First-principles data

Crystal	Space group	System	Theory	Remark	Result
orthorhombic inverse perovskite Ca$_{3}$SiO	Pnma	-0.75% uniaxial strain along [100]	MACE-MPA-0 (machine-learned potential)	-	E$_{strain}$ 0.403 meV per atom; axial stress under uniaxial loading (tensile positive) -0.803 GPa
B11 TiAu	-	-1% biaxial strain in the (001) plane	PET-OMat-S (machine-learned potential)	-	E$_{strain}$ 1.882 meV per atom; direction-averaged in-plane stress σ$_{ip}$ (positive for tension) -1.756 GPa
TaNbSi$_{3}$C$_{5}$	P3m1	-2% uniaxial strain along [1-100]	SevenNet-0 (machine-learned potential)	-	E$_{strain}$ 3.201 meV per atom; axial stress under uniaxial loading (tensile positive) -4.304 GPa
PtNiGe2	Pm	-1.2% biaxial strain in the (100) plane	PET-OMat-S (machine-learned potential)	-	E$_{strain}$ 2.678 meV per atom; direction-averaged in-plane stress σ$_{ip}$ (positive for tension) -2.343 GPa
SrTi$_{3}$O$_{7}$	P2$_{1}$/m	+2% uniaxial strain along [100]	rigid-ion Morse (force field)	-	E$_{strain}$ 2.053 meV per atom; axial stress under uniaxial loading (tensile positive) 2.581 GPa
Ga4AlInN6	Cmmm	+0.8% uniaxial strain along [001]	PBEsol	-	E$_{strain}$ 0.469 meV per atom; axial stress under uniaxial loading (tensile positive) 1.878 GPa
Ba2CuInO3S	P4/nmm	+3% shear strain between [110] and [001]	PET-OMAD-S (machine-learned potential)	doubtful: the cells may differ in a second way, such as a distortion that only some of them made, so their differences needn't come from the stated change	E$_{strain}$ 2.066 meV per atom
CrC (chromium monocarbide)	Fm$\bar{3}$m	-1% biaxial strain in the (001) plane	MACE-MPA-0 (machine-learned potential)	-	E$_{strain}$ 3.102 meV per atom; direction-averaged in-plane stress σ$_{ip}$ (positive for tension) -6.385 GPa
In$_{3}$B$_{2}$As$_{5}$	Imm2	-1.5% biaxial strain in the (100) plane	GAM	-	E$_{strain}$ 5.125 meV per atom; direction-averaged in-plane stress σ$_{ip}$ (positive for tension) -2.382 GPa
Cs$_{2}$ScI$_{5}$	P4/mmm	+1.5% uniaxial strain along [001], other dimensions held	PBEsol	-	E$_{strain}$ 1.034 meV per atom; axial stress under uniaxial loading (tensile positive) 0.480 GPa
SbAlCl$_{6}$	C2/m	-0.5% biaxial strain in the (010) plane	rev-vdW-DF2	-	E$_{strain}$ 0.111 meV per atom; direction-averaged in-plane stress σ$_{ip}$ (positive for tension) -0.051 GPa
CrAu$_{2}$Ni	I$\bar{4}$m2	-3.6% uniaxial strain along [110]	PBEsol	doubtful	E$_{strain}$ 14.99 meV per atom
SnPt$_{2}$S$_{4}$Se$_{2}$	P3m1	+0.75% biaxial strain in the (0001) plane	rev-vdW-DF2	-	E$_{strain}$ 1.194 meV per atom; direction-averaged in-plane stress σ$_{ip}$ (positive for tension) 1.238 GPa
Hf$_{2}$Ni$_{2}$AlAs	I$\bar{4}$2d	+1% uniaxial strain along [001]	r²SCAN+rVV10	-	E$_{strain}$ 1.081 meV per atom; axial stress under uniaxial loading (tensile positive) 2.078 GPa
tetragonal SrSnO3	I4/mcm	-3% biaxial strain in the (001) plane	r2SCAN	-	E$_{strain}$ 23.89 meV per atom; direction-averaged in-plane stress σ$_{ip}$ (positive for tension) -9.678 GPa
kyanite (Al$_{2}$SiO$_{5}$)	P$\bar{1}$	-3.6% biaxial strain in the (100) plane	rigid-ion Morse (force field)	-	E$_{strain}$ 32.03 meV per atom; direction-averaged in-plane stress σ$_{ip}$ (positive for tension) -16.25 GPa
CaSnO3	R-3	+0.75% shear strain between [1-100] and [11-20]	rigid-ion Morse (force field)	-	E$_{strain}$ 0.160 meV per atom; shear stress σ$_{s}$ 0.513 GPa
ZnIn$_{2}$GeO$_{6}$	R3	-2.4% uniaxial strain along [0001]	r2SCAN	-	E$_{strain}$ 3.970 meV per atom; axial stress under uniaxial loading (tensile positive) -4.408 GPa
NbP2	C2/m	+3% biaxial strain in the (001) plane, other dimensions held	r²SCAN+D3(BJ)-ATM	-	E$_{strain}$ 32.42 meV per atom; direction-averaged in-plane stress σ$_{ip}$ (positive for tension) 10.06 GPa
NbWMn4	P-3m1	(0001) in-plane biaxial strain of +3%, no out-of-plane cell relaxation	HSE06	-	E$_{strain}$ 42.96 meV per atom; direction-averaged in-plane stress σ$_{ip}$ (positive for tension) 17.44 GPa
CsPbBr$_{3}$ (cesium lead bromide)	Cmcm	+1% uniaxial strain along [100]	PET-OMat-S (machine-learned potential)	-	E$_{strain}$ 0.273 meV per atom; axial stress under uniaxial loading (tensile positive) 0.215 GPa
Sn$_{4}$Si$_{3}$Ge	P3m1	+1.5% biaxial strain in the (0001) plane	GFN1-xTB (tight binding)	-	E$_{strain}$ 3.780 meV per atom; direction-averaged in-plane stress σ$_{ip}$ (positive for tension) 1.066 GPa
Mg$_{2}$SnO$_{4}$ (magnesium orthostannate)	C2/m	+1.5% uniaxial strain along [100]	rigid-ion Morse (force field)	-	E$_{strain}$ 1.219 meV per atom; axial stress under uniaxial loading (tensile positive) 2.272 GPa
L12 Pt3Ag	Pm-3m	+2.25% uniaxial strain along [111]	EAM (force field)	-	E$_{strain}$ 4.819 meV per atom; axial stress under uniaxial loading (tensile positive) 4.319 GPa